First-principles data

Mg2HgCdS4 in I-42m; r²SCAN; bulk modulus B 59 GPa
orthorhombic AsPrTe in No. 62; r2SCAN+rVV10; shear modulus 42 GPa; modulus of elasticity 105 GPa